Crystal & Symmetry & Case & Method & Remark & Surface energy σ [J m-2] \\
\hline
La3Pd2Au3 & Cmcm & (010) surface, 10.5 Å film & r2SCAN+SOC & doubtful: it includes the strain energy of another functional's geometry & 0.9 \\
(10$\bar{1}$0) Ag$_{5}$Cu$_{4}$ surface & P$\bar{3}$m1, trigonal & d$_{slab}$ = 9.6 Å & r2SCAN & - & 1.0 \\